{"formula": "Al", "sg": "Fm-3m", "case": "Br migration by the interstitial mechanism, at the highest saddle for diffusion in three dimensions, Br next to 8 Al, host Al displaced off the lattice sites", "xc": "DFT-r2SCAN", "Bader charge of Br [e]": -1.42, "Bader volume of Br [Å³]": 23.2}